Ni5Pd2Co2, (100) thin film, ~10 Å thick, indexed on the ordered crystal's axes, outermost Co replaced by Pt
functional: DFT-PBEsol
average DOS within approximately ±0.2 eV of the Fermi level: 1.435 states/eV per atom
spin polarization P close to the Fermi level: -71.84 %
max. atomic spin moment ms: 1.851 Bohr magnetons

Ba2Pd6GeAs (R-3m)
functional: optPBE-vdW
average DOS within approximately ±0.2 eV of the Fermi level: 0.421 states/eV per atom

cubic CuNiTe (F-43m, No. 216), (110) surface, slab thickness = 4.1 Å
functional: DFT (LDA)
average DOS within approximately ±0.2 eV of the Fermi level: 1.136 states/eV per atom

Hf2Rh6C (Fm-3m), (111) surface, 18.3 Å film
functional: r2SCAN+rVV10+SOC
average DOS within approximately ±0.2 eV of the Fermi level: 0.811 states/eV per atom

IrPt, (001) film, about 8 Å thick
functional: DFT-r2SCAN
average DOS within approximately ±0.2 eV of the Fermi level: 1.207 states/eV per atom

orthorhombic Al8CuRu3 (Immm, No. 71), (010) surface, slab thickness = 12.5 Å
functional: DFT-HSE06
average DOS within approximately ±0.2 eV of the Fermi level: 0.141 states/eV per atom

orthorhombic Ni4Pt3Fe (Immm, No. 71)
functional: mBEEF
average DOS within approximately ±0.2 eV of the Fermi level: 0.799 states/eV per atom
spin polarization P close to the Fermi level: -70.72 %
max. atomic spin moment ms: 3.374 Bohr magnetons

Hf2CSb (P63/mmc), (11-20) surface, 6.8 Å film
functional: DFT-r2SCAN
average DOS within approximately ±0.2 eV of the Fermi level: 0.439 states/eV per atom

monoclinic Mn2TiS6 (C2/m, No. 12), two-dimensional structure, 1-layer-thick film
functional: rVV10
average DOS within approximately ±0.2 eV of the Fermi level: 0.238 states/eV per atom
spin polarization P close to the Fermi level: -36.44 %
max. atomic spin moment ms: 2.752 Bohr magnetons

tetragonal Ni2CoV3 (P4/mmm, No. 123), (110) surface, slab thickness = 7.1 Å
functional: r2SCAN+rVV10
average DOS within approximately ±0.2 eV of the Fermi level: 1.312 states/eV per atom

tetragonal AuPd5Mg4 (P4/mmm, No. 123), (110) surface, slab thickness = 9.1 Å
functional: DFT-PBEsol
remark: doubtful
average DOS within approximately ±0.2 eV of the Fermi level: 0.356 states/eV per atom

monoclinic Sc3Te2Se2 (C2/m, No. 12), (110) surface, slab thickness = 11.1 Å
functional: v2-sregTM
average DOS within approximately ±0.2 eV of the Fermi level: 0.318 states/eV per atom